{"formula": "CaZnPH", "sg": "R-3m", "xc": "r²SCAN", "volume per atom [Å3/atom]": 17}
{"formula": "TlBr2I", "sg": "P6_3/mmc", "case": "Te_{I}, 1 in 8", "xc": "GGA-PBEsol", "net spin magnetic moment per cell [μB]": 1.001, "highest spin moment of any atom [μB]": 0.426}
{"formula": "PdTl2 (101)", "sg": "I4/mcm", "case": "4.4 Å film", "xc": "r²SCAN", "workfunction [eV]": 3.9}
{"formula": "Ag2Cu7", "sg": "R-3", "case": "Pd_{Cu} (next to 6 Ag and 6 Cu), 1 in 28", "xc": "HSE", "remark": "doubtful: it includes the strain energy of another functional's geometry", "ΔE_sub [eV]": -0.6}
{"formula": "NiC2N2S2", "sg": "C2/m", "experimental value": "formation enthalpy 0.141 eV/atom (298 K)", "xc": "BEEF-vdW", "E_form [eV/atom]": 0.1}
{"formula": "Hf2ZrPt3Al3", "sg": "Amm2", "xc": "HSE", "remark": "doubtful: it includes the strain energy of another functional's geometry", "formation energy referenced to the P-62m phases of HfPtAl and ZrPtAl [meV per atom]": 3.857}
{"formula": "La2Ni3RhGe4", "sg": "C222", "case": "As_{Ge} (site 1 of 3), 1 in 12", "xc": "GAM", "D(E) averaged from about 0.4 eV below to about 0.4 eV above EF [states/eV per atom]": 0.683}
{"formula": "La2STe2 (100)", "sg": "Cmc2_1", "case": "9.0 Å film", "xc": "GGA-PBEsol", "E_vac − E_CBM [eV]": 3.3}
{"formula": "Mn2CoPtNi8", "sg": "P2/m", "xc": "GGA-PBEsol", "E_form [eV/atom]": 0.0}
{"formula": "Sc3GeN", "sg": "P4/mbm", "xc": "r²SCAN", "volume per atom [Å3/atom]": 16}
{"formula": "Ga4N3P (11-20)", "sg": "R3m", "case": "6.7 Å film", "xc": "GGA-PBEsol", "E_vac − E_VBM [eV]": 5.2}
{"formula": "HfVGaN", "sg": "P-3m1", "case": "Vac_{N}⁰ (next to 6 V), 32-atom cell", "xc": "GGA-PBEsol", "D(E) averaged from about 0.4 eV below to about 0.4 eV above EF [states/eV per atom]": 0.528}
{"formula": "LaAu10Ag2", "sg": "P-1", "case": "Ni_{Au} (site 5 of 6), 1 in 20", "xc": "r²SCAN", "D(E) averaged from about 0.4 eV below to about 0.4 eV above EF [states/eV per atom]": 0.343}
{"formula": "chalcopyrite ZnSnP2", "sg": "I-42d", "case": "Pb_{Sn}, 1 in 10", "experimental value": "undoped ZnSnP2 (chalcopyrite, I-42d): band gap 1.45 eV", "xc": "mTASK", "calculated largest eigenvalue gap in the neighborhood of the Fermi level [eV]": 1.638, "calculated energy of the lowest unoccupied state relative to the highest occupied state [eV]": 1.638}
{"formula": "MoCrP4", "sg": "Cm", "xc": "HSEsol", "calculated VBM–CBM gap [eV]": 0.0}
{"formula": "In4GaAl2As7", "sg": "R3m", "case": "Ga_{In}⁰ (site 4 of 4), 42-atom cell", "xc": "HSE", "calculated largest eigenvalue gap in the neighborhood of the Fermi level [eV]": 0.726, "calculated energy of the lowest unoccupied state relative to the highest occupied state [eV]": 0.726}
{"formula": "HfTaW2Si4C8", "sg": "Cm", "xc": "r²SCAN", "remark": "doubtful: it includes the strain energy of another functional's geometry", "E_form [eV/atom]": 0.0}
{"formula": "Sc3Mo4 (100)", "sg": "I4/mmm", "case": "7.9 Å film", "xc": "HISS", "remark": "doubtful: it includes the strain energy of another functional's geometry", "specific surface energy [J/m²]": 2.3}
{"formula": "PdAu2Al6", "sg": "Immm", "xc": "SG4", "D(E) averaged from about 0.2 eV below to about 0.2 eV above EF [states/eV per atom]": 0.322}
{"formula": "A15 Mo3Al", "xc": "HSE", "D(E) averaged from about 0.4 eV below to about 0.4 eV above EF [states/eV per atom]": 0.328}
{"formula": "InBi", "sg": "P4/nmm", "case": "(100) surface, 9.8 Å film", "xc": "LDA", "calculated VBM–CBM gap [eV]": 0.0}
{"formula": "Nb5Ru6Pd", "sg": "Immm", "xc": "PET-OMAD-S (machine-learned potential)", "volume per atom [Å3/atom]": 15}
{"formula": "Cs2TlMnCl6", "sg": "Fm-3m", "xc": "r2SCAN+SOC", "D(E) averaged from about 0.2 eV below to about 0.2 eV above EF [states/eV per atom]": 0.202, "highest spin moment of any atom [μB]": 4.053, "largest orbital moment magnitude on any atom [μB]": 0.003}
{"formula": "LiPoO2Br", "sg": "P21/m", "case": "(010) surface, 4.1 Å film", "xc": "GGA-PBEsol", "E_vac − E_CBM [eV]": 3.9}